r2SCAN gives Hf15Y12N28 (space group R3m) a density of 9.68 g/cm3, a ΔE vs. competing phases of 32 meV atom⁻¹, a crystal binding energy relative to isolated atoms of 7.02 eV atom⁻¹ and a DOS(EF) of 0.22 per eV per atom.
r2SCAN+U predicts that Ti5O6 (space group Cm) has a G of 93 GPa and a modulus of elasticity in tension of 232 GPa.